{"compound": "(Sr, Zr)-codoped w-GaN with Sr on 4.17% and Zr on 4.17% of cation sites", "system": "zero pressure, one Ga44Sr2Zr2N48 SQS", "method": "r²SCAN+rVV10", "mean bond length at Sr sites [Å]": 2.368, "mean bond length at Zr sites [Å]": 2.062}